DFT results

Sm2MnRhO6 (P21/c) was studied in r²SCAN, where its shear modulus equals 59 GPa and its E equals 160 GPa.
Within r²SCAN, AsLaN2 (P21/c, No. 14) is found to have a shear modulus of 42 GPa and an E of 110 GPa.
Within r2SCAN+U, CuK2NiO4 (Pmn21, No. 31) is found to have a shear modulus of 19 GPa and an E of 50 GPa.
Within r²SCAN, LiS6Ta3 (P6322, No. 182) is found to have a shear modulus of 37 GPa and an E of 90 GPa.
Within r2SCAN+rVV10, β-O2Sb (C2/c, No. 15) is found to have a shear modulus of 78 GPa and an E of 188 GPa.
GaNi2Si3 (P-4m2, No. 115) was studied in r²SCAN, where its shear modulus equals 76 GPa and its E equals 197 GPa.
Mo8SSi15 (P4mm, No. 99) was studied in r²SCAN, where its shear modulus equals 177 GPa and its E equals 415 GPa.
IrNW2 (P-6m2, No. 187) was studied in r²SCAN, where its shear modulus equals 198 GPa and its E equals 506 GPa.